Simulation summary

1. HfZrO4 (Pc), Ag on Hf's site, an ordered alloy, in its lowest form at each charge: DD-r2SCAN (remark: not checked against measurements) transition level above valence band (-1/-2) 2.09 eV, pressure coefficient of the transition level's height above the valence band (-1/-2) 32 meV/GPa, pressure coefficient of the transition level's depth below the conduction band (-1/-2) -18 meV/GPa
2. freestanding 1T-HfS₂ monolayer with one Cl adatom: r2SCAN+rVV10 (remark: one charge is never the lowest in HSE06 (negative U); such values missed their lab check) transition level above valence band (+1/0) 0.92 eV, transition level below conduction band (+1/0) 0.70 eV, transition level relative to the vacuum level (+1/0) -5.79 eV, transition level above valence band (0/-1) 0.25 eV, transition level below conduction band (0/-1) 1.37 eV, transition level relative to the vacuum level (0/-1) -6.46 eV
3. wurtzite AlN (P6₃mc, #186), Co dopant on an Al site (Co(Al)): r2SCAN with HSE06 band edges (remark: less sure for a partly filled d or f shell; the host's gap may be too narrow; this method missed its lab check) transition level above valence band (+2/+1) 0.52 eV, transition level below conduction band (+2/+1) 5.07 eV, transition level above valence band (+1/0) 1.18 eV, transition level below conduction band (+1/0) 4.41 eV, transition level above valence band (0/-1) 2.48 eV, transition level below conduction band (0/-1) 3.11 eV
4. isolated Al adatom on an unsupported InSe monolayer: dielectric-dependent range-separated hybrid r2SCAN (remark: depends on the cell's size; the same atoms are lower as another defect; such values missed their lab check) transition level above valence band (0/-1) 2.67 eV, transition level below conduction band (0/-1) 0.51 eV, transition level relative to the vacuum level (0/-1) -4.27 eV
5. rocksalt MgO, Na dopant on a Mg site (Na(Mg)), most favourable atomic arrangement for each defect charge: DD-r2SCAN (remark: not checked against measurements) transition level above valence band (0/-1) 1.29 eV, pressure coefficient of the transition level's height above the valence band (0/-1) -4 meV/GPa, pressure coefficient of the transition level's depth below the conduction band (0/-1) 69 meV/GPa
6. 2H-WS2 (P63/mmc), K on W's site: r2SCAN+rVV10 with HSE06 band edges (remark: not converged with the cell's size) transition level above valence band (0/-1) 0.37 eV, transition level below conduction band (0/-1) 1.21 eV
7. sapphire (Al₂O₃), P dopant on an Al site (P(Al)), M_tot = 1 μ_B at q = -1, M_tot = 0 μ_B at q = -2: DD-r2SCAN transition level above valence band (-1/-2) 7.32 eV, transition level below conduction band (-1/-2) 2.83 eV
8. vacancy of W in free-standing monolayer WSSe (Janus 2H): dielectric-dependent range-separated hybrid r2SCAN (remark: such values missed their lab check) transition level above valence band (+1/0) 0.37 eV, transition level below conduction band (+1/0) 2.40 eV, transition level relative to the vacuum level (+1/0) -5.75 eV, transition level above valence band (0/-1) 1.50 eV, transition level below conduction band (0/-1) 1.26 eV, transition level relative to the vacuum level (0/-1) -4.61 eV
9. C-type Sc₂O₃, Cl in an interstitial position (Clᵢ): r2SCAN with HSE06 band edges (remark: a lower state may be missing; an unsure finite-size correction; the host's gap may be too narrow) transition level above valence band (+3/+1) 0.79 eV, transition level below conduction band (+3/+1) 4.90 eV
10. monoclinic HfO2 (P21/c), As on O's site, on the O site with 3 Hf neighbours at a mean 2.08 Å, net spin 1 μB at charge +2 and 0 μB at charge +1, in a metastable form at charge +1: HISS (remark: it has rearranged away from the named sites; one charge is never the lowest (negative U); this method missed its lab check) transition level above valence band (+2/+1) 3.28 eV, transition level below conduction band (+2/+1) 3.30 eV
11. α-quartz SiO2 (P3221), Se on O's site, net spin 1 μB at charge +1 and 0 μB at charge 0: DD-r2SCAN transition level above valence band (+1/0) 3.75 eV, transition level below conduction band (+1/0) 6.83 eV
12. 2H-WSe₂, C dopant on a W site (C(W)): HSE06 transition level above valence band (0/-1) 0.64 eV, transition level below conduction band (0/-1) 0.88 eV
13. Si-I, pair made of a substitutional Se atom and a substitutional Se atom (Se(Si)–Se(Si)), M_tot = 0 μ_B at q = +2, M_tot = 1 μ_B at q = +1: r2SCAN (remark: this method missed its lab check) transition level above valence band (+2/+1) 0.41 eV, transition level below conduction band (+2/+1) 0.37 eV
14. diamond-cubic Ge (Fd-3m), vacancy of Ge next to interstitial H, net spin 0 μB at charge -1 and 1 μB at charge -2: HISS (remark: the spin is unsure; this method missed its lab check) transition level above valence band (-1/-2) 0.53 eV, transition level below conduction band (-1/-2) 0.53 eV
15. molybdenum vacancy in an isolated 2H-phase MoS₂ monolayer stretched biaxially by 4%: r2SCAN+rVV10+SOC (remark: such values missed their lab check) transition level above valence band (+1/0) -0.39 eV, transition level below conduction band (+1/0) 1.27 eV, transition level relative to the vacuum level (+1/0) -6.29 eV, transition level above valence band (0/-1) 0.54 eV, transition level below conduction band (0/-1) 0.33 eV, transition level relative to the vacuum level (0/-1) -5.35 eV
16. Ge atom occupying the B lattice site of a freestanding h-BN single layer: rev-vdW-DF2 (remark: such values missed their lab check) transition level above valence band (+1/0) 0.08 eV, transition level relative to the vacuum level (+1/0) -5.89 eV, transition level above valence band (0/-1) 2.33 eV, transition level relative to the vacuum level (0/-1) -3.64 eV